Calculated properties

Compound, Symmetry, System, Theory, Remark, Result
SiHCl3 adsorbed on Si-terminated tetragonal WSi2(112) precovered with 12.9 O per nm², -, 1.24 nm² cell, r²SCAN+rVV10//rev-vdW-DF2, the same calculation in rev-vdW-DF2 missed its lab check on clean surfaces; the surface itself rearranges; may include a further rebuilding of the surface, adsorption energy (negative if bound) -0.56 eV; change in adsorption energy from the clean surface (positive if weaker) -0.14 eV
amorphous In2O3 (a-In2O3), -, "In atom (bonded to 6 O; to 5 O without the defect; 3.51 Å from the defect) at an O vacancy holding one H (charge +1; as H on metal; the missing O was bonded to 3 In; nearest metals In at 2.1 Å, In at 2.2 Å, In at 2.3 Å, In at 3.1 Å and In at 3.2 Å)", LAK on r²SCAN geometries, "such values missed their lab check, which had only other elements; a learned potential made the glass", quadrupole coupling C_Q of ¹¹⁵In 283 MHz
one C atom on free-standing graphene with a 55-77 Stone-Wales defect, -, -, rev-vdW-DF2 on r²SCAN+rVV10 geometries, barely checked against measurements, "binding energy (at its deepest site, against the free atom, positive if bound) 6.25 eV"
cristobalite-like GeSe2, I-42d, point defect Ta_i, DD-RSH-CAM, a lower state may be missing; a charge may not be stable; this method missed its lab check on levels, zero phonon line (electron capture at charge +2) 1.48 eV; relaxation energy (electron capture at charge +2) 0.19 eV; emission peak if radiative (electron capture at charge +2) 1.29 eV; emission width at 300 K (electron capture at charge +2) 0.24 eV
W, Pm-3n, "vacancy-trapped boron, the lowest of the inequivalent W sites, B next to 8 W", r2SCAN, "rough, from a coarse k-mesh", relaxation volume -5.2 Å³
"wet-etch step in which OH⁻ cleaves the Si-O bond of SiH(GeH3)2-OH, a cluster representing SiGe, in aqueous solution", -, "3 further explicit waters, etchant at 1 mol/L, associative path", ωB97M-V/SMD//B3LYP-D4, this method missed its lab check, "Gibbs energy barrier at 25 °C (largest rise from the reactants or any minimum reached first) 54.6 kJ/mol; log10 of the Eyring rate per bond in s⁻¹ (25 °C, 1 mol/L of etchant) 3.2; log10 of the second-order Eyring rate constant per bond in L mol⁻¹ s⁻¹ (25 °C, dilute limit) 6.2"
pristine Ni(111), -, "ordered monolayer of the amine C4H11N (R-NH2 → RNH2*, R = butyl), 4.81 molecules per nm², 1 per cell", optB88-vdW on rev-vdW-DF2 geometries, not checked against measurements; noisy by about 0.05 eV, work function of the uncoated surface 5.38 eV
"Mg-doped 3C-SiC (F-43m, 7.6×10²⁰ cm⁻³, 1.56% of C sites substituted)", -, "periodic array of neutral dopants, at the undoped r2SCAN lattice, site symmetry 3m, no spin-orbit coupling", TASK on r²SCAN geometries, "not checked against measurements; another form is close in energy, and other methods may prefer it", shift on doping of the lowest level into which the conduction band edge splits -0.421 eV; spectral weight of the lowest level into which the conduction band edge splits 9 %; shift on doping of the second-lowest level into which the conduction band edge splits 0.007 eV; spectral weight of the second-lowest level into which the conduction band edge splits 89 %
transition state of the gas-phase reaction MoCp2 + Si(OOH)(OSiH3)3 → MoH(OOSi(OSiH3)3)Cp2, -, singlet path; second reactant: a molecular model of a hydroperoxide; surface modeled: silica, ωB97X-D3(BJ), -, magnitude of the imaginary frequency 1197 cm-1; total Hirshfeld charge on the first reactant's atoms 0.18 e
bare Cu(111), -, "Nb atom (bonded to 5 F, and to Cu of the surface) of intact adsorbed NbF5, coverage 1.14 per nm²", PBEsol ΔSCF on r²SCAN+rVV10 geometries, "its lab check passed, but had no case like this; its calibration, in a metal, may not carry over; less sure for a transition metal in a compound", "core-level Nb 3d5/2 binding energy (from the Fermi level, calibrated to one measured line) 206.81 eV"
the aqueous oxidation of the Si-Si bond of SiH2(OH)-SiH3 (a cluster model of silicon) by H2SO5, -, "3 further explicit waters, etchant at 1 mol/L, its parts already together, multistep oxidation", LC-ωPBE-D3(BJ)/SMD//B3LYP-D4, this method missed its lab check, "Gibbs energy barrier at 25 °C (largest rise from the reactants or any minimum reached first) 103.7 kJ/mol; log10 of the Eyring rate per bond in s⁻¹ (25 °C, 1 mol/L of preassociated etchant) -5.4"
wurtzite-type Ga0.67Sc0.33N(0001) capacitor with Hf-terminated HfN(111) electrodes at zero bias, -, "8 cation planes thick, ordered alloy with zigzag chains of the rarer cation, rock-salt HfN strained to fit the film, single domain, at the interface that the polarization points away from", r²SCAN+rVV10, not checked against measurements; an interface reacted, distance from the film's outermost cations to the electrode's first plane 2.77 Å; buckling of the electrode's first plane 0.10 Å; Bader charge of the nearer half of the electrode 13.56 e/nm²; mean Bader charge of the film's outermost N -1.75 e; greatest height of the film's N beyond its outermost cations 1.82 Å
tetragonal rutile SnO2, -, "N_O–N_O center, charge +2, spin 1, about C1 symmetry, nucleus: N with 1 N at 1.28 Å and 3 Sn at 2.24 to 2.41 Å, part of the defect, 1.28 Å from the atom with the most spin", DD-PBE0 on HSE06 geometries, -, isotropic ¹⁴N hyperfine coupling a 10.1 MHz; axial ¹⁴N hyperfine coupling b (A∥ = a + 2b) 12.0 MHz; quadrupole coupling eQVzz/h of ¹⁴N 1.16 MHz; net spin on the atom (in its Voronoi cell) 0.755 electrons
unmodified RuAl (110) surface, -, "ordered monolayer of the carboxylic acid C13H10O2 (R-COOH → RCOO* + ½ H2, R = biphenyl-4-yl), 3.19 molecules per nm², 2 per cell", r²SCAN+rVV10 on rev-vdW-DF2 geometries, not checked against measurements; r2SCAN+rVV10's magnetism here may be an artefact, "reaction energy per molecule (from the uncoated surface and the gas, negative if favourable) -1.95 eV; work function of the uncoated surface 4.82 eV"
Ga-Zn-O in the amorphous phase (Ga:Zn at. ratio 1:2), -, "O atom (bonded to 2 Ga and 1 Zn at 1.87 to 2.11 Å), defect-free, quenched sample 4", HSE06 on r²SCAN geometries, such values missed their lab check; a learned potential made the glass, quadrupole coupling C_Q of ¹⁷O 5.07 MHz
h-BN, P63/mmc, "N on B's site next to O on N's site, at the measured lattice, charge +1, Cs symmetry, atom: the defect's N, with 2 N as neighbours", r2SCAN, -, bond angle N-N-N 120 degrees
non-crystalline Ta2O5, -, "reaction Ta-O + H2S → Ta-SH + H-O of one molecule with one Ta-O bond, at one 1.84 Å bond picked for a low transition state, with the attacked Ta bonded to 6 O, and the leaving O to 2 Ta at an angle of 141° to the bond", transition-state theory on r²SCAN+rVV10, not checked against measurements; a learned potential made the glass; other bonds change too; the search is unsure in glasses with a metal; the attacked bond doesn't fully break; a higher saddle may lie on the way; no tunnelling or back reaction, "log10 of the rate per bond in s⁻¹ (in equilibrium with the gas at 1 bar, 400 °C) -2.2; log10 of the rate per bond in s⁻¹ (in equilibrium with the gas at 1 bar, 900 °C) 0.7"
NiSi2, Fm-3m, "vacancy-mediated osmium diffusion, on Ni's site, paired with a vacancy of Ni", optB86b-vdW on r²SCAN geometries, not checked against measurements; activation energies built on it missed their lab check, migration barrier (in all three dimensions) 4.11 eV; top of the highest hop in which the guest moves (above the lowest guest-vacancy pair) 4.11 eV
"the aqueous oxidation of the Si-Si bond of SiH-Si at a corner of a ten-atom cage cut from silicon and capped with H, as on a (111) face (a cluster model of silicon) by H2O2 with F⁻", -, "3 further explicit waters, etchant at 1 mol/L, its parts already together, multistep oxidation", ωB97M-V/SMD//B3LYP-D4, this method missed its lab check; the change with temperature is unreliable, "Gibbs energy barrier at 80 °C (largest rise from the reactants or any minimum reached first) 113.5 kJ/mol; log10 of the Eyring rate per bond in s⁻¹ (80 °C, 1 mol/L of preassociated etchant) -3.9"
alpha-Al2O3, -, "point defect S_O, charge 0, C2 symmetry, atom: the defect's S, with 4 Al as neighbours", PBEsol at r²SCAN's lattice, -, "single-atom (Einstein) wavenumber (stiffest axis, with all other atoms held) 579 cm-1"
barium-doped tetragonal Hf0.75Zr0.25O2 (space group P42/nmc) with Ba on 6.25% of its cation sites and compensating vacancies on 3.12% of its O sites, -, "stress-free, one quasi-random Hf23Zr7Ba2O62 cell", LDA, "not checked against measurements; the tetragonal cell is distorted, and is tetragonal only on average", shortest edge of the pseudocubic cell 5.061 Å; middle edge of the pseudocubic cell 5.078 Å; longest edge of the pseudocubic cell 5.137 Å
"Ga-site vacancy with 2 H atoms added, near the interface of Al2O3 on (0001) GaN", -, "0.8 Å into the GaN from interface 1, the Ga face, (0001), of GaN against Al2O3", TASK, one site in one model; a metastable level in HSE06; the same calculation in HSE06 missed its lab check, transition level above valence band of GaN (0/-1) 0.47 eV
O adsorbed on the Rh(211) surface with 1.7 preadsorbed EtCp ligands per nm², -, 1.78 nm² cell, rev-vdW-DF2, this method missed its lab check on clean surfaces; the clean surface's cell may differ in width, change in adsorption energy from the clean surface (positive if weaker) -0.16 eV
polar orthorhombic (Pca21) HfO2 with Sn on 6.25% of the cation sites, -, "(111) film at +2% biaxial strain, one quasi-random Hf30Sn2O64 cell, uniform polarization reversal with the polar and spacer layers swapping roles", r²SCAN+rVV10, -, mean travel of the anions relative to the cations 0.503 Å; effective charge of an anion over its travel -1.91 e